First-principles data

MgHgTe2 (P-4m2) (temperature: 300, mass of: Te, mass: 32.0) was studied in Boltzmann equation in r²SCAN, with Te's mass set to 32, where its wave-like tunneling fraction of the lattice thermal conductivity at 300 K from the Boltzmann transport equation in r2SCAN with the mass of one element altered equals 4.12 %, its four-phonon scattering fraction for heat-carrying modes at 300 K from the Boltzmann transport equation with r2SCAN and an altered atomic mass for one element equals 30.6 %, its Λ50 at 300 K (phonon BTE, r2SCAN, mass of one element changed) equals 10.8 nm, its κph,a (300 K, r2SCAN BTE, modified mass for one atomic species) equals 2.09 W/mK, its r2SCAN lattice thermal conductivity κ_lat in the b direction at 300 K from the Boltzmann transport equation with one element's mass altered equals 2.09 W/mK and its phonon thermal conductivity in the c direction at 300 K from the BTE with r2SCAN force constants and one element assigned a different mass equals 1.15 W/mK.